According to HSE06+TS, gallium monoxide in No. 194 (scheme: MBD-FI, parts: layers) has a HSE06+TS exfoliation energy of 44.1 meV Å⁻². According to HSE06+TS (on r2SCAN+rVV10's structures), Li₂GeO₆H₆ in No. 147 (scheme: MBD-FI, parts: layers) (remark: unreliable with an alkali metal) has a HSE06+TS exfoliation energy of 78.1 meV Å⁻². At the HSE06+TS (on r2SCAN+rVV10's structures, with its gain from restacking) level, Cr₃Al₇Te₁₄ in No. 147 (scheme: MBD-FI, parts: layers) shows a HSE06+TS exfoliation energy of 18.4 meV Å⁻². According to HSE06+TS (on r2SCAN+rVV10's structures), Zr(CO3)(OH)2 in P21 (scheme: MBD-FI, parts: layers) has a HSE06+TS exfoliation energy of 102.7 meV Å⁻². According to HSE06+TS (on r2SCAN+D4's structures), Hf₂GeTe₂ in No. 165 (scheme: MBD-FI, parts: layers) has a HSE06+TS exfoliation energy of 27.1 meV Å⁻². According to HSE06+TS (on r2SCAN+rVV10's structures), Sn2TeSe in Pmc21 (scheme: MBD-FI, parts: layers) has a HSE06+TS exfoliation energy of 30.2 meV Å⁻². At the HSE06+TS (on r2SCAN+D4's structures) level, hafnium silicon telluride in No. 129 (scheme: MBD-FI, parts: layers) shows a HSE06+TS exfoliation energy of 44.6 meV Å⁻². At the HSE06+TS (on r2SCAN+rVV10's structures, with its gain from restacking) level, Cu2NS4 in P2/m (scheme: MBD-FI, parts: layers) shows a HSE06+TS exfoliation energy of 7.3 meV Å⁻².